Calculated properties

formula & symmetry & case & method & result \\
\hline
tetragonal Ag$_5$Pt & P4/mmm, No. 123 & - & TM & density of states within about 0.2 eV of the Fermi level 0.331 states/eV per atom; energy relative to the P-62m structure -4.07 meV/atom \\
AuAg2Zn & I-4m2 & on the lattice of AuCu2Zn & DFT-HSE06 & density of states within about 0.2 eV of the Fermi level 0.214 states/eV per atom; mean Fermi velocity 15.28 10⁵ m/s \\
orthorhombic CoCuPd & Imm2, No. 44 & - & DFT (LDA) & density of states within about 0.2 eV of the Fermi level 1.196 states/eV per atom; mean Fermi velocity 2.415 10⁵ m/s; spin polarisation near the Fermi level -75.75 %; largest spin moment on one atom 1.674 μB \\
SrMgZnGa2 & I-4m2 & at 4 GPa & optB88-vdW & density of states within about 0.2 eV of the Fermi level 0.406 states/eV per atom \\
trigonal Mg$_2$Rh & P-3m1, No. 164 & - & DFT-PBEsol & density of states within about 0.2 eV of the Fermi level 0.449 states/eV per atom; shear modulus (Hill average) 30.93 GPa; Young's modulus (Hill average) 83.08 GPa; elastic constant C11 161.9 GPa; elastic constant C12 72.43 GPa; elastic constant C13 40.53 GPa \\
trigonal N$_2$Sc$_3$ & P-3m1, No. 164 & +1% biaxial strain parallel to (0001) & rSCAN & density of states within about 0.2 eV of the Fermi level 0.323 states/eV per atom \\
Ru5Al3 & P-6m2 & - & DFT (LDA) & density of states within about 0.2 eV of the Fermi level 0.704 states/eV per atom \\
tetragonal MoPd$_6$Zn & P4/mmm, No. 123 & - & DFT-HSE06 & density of states within about 0.2 eV of the Fermi level 0.232 states/eV per atom; shear modulus (Hill average) 85.34 GPa; Young's modulus (Hill average) 222.3 GPa; elastic constant C11 277.0 GPa; elastic constant C12 152.3 GPa; elastic constant C13 144.0 GPa \\